Computed values

HSE06 gives orthorhombic Ca12Sn2SiGeO4 in Pmm2 an enthalpy of mixing ΔH_mix from the Pmma end members Ca6SnGeO2 and Ca6SnSiO2 of 0.015 meV per atom.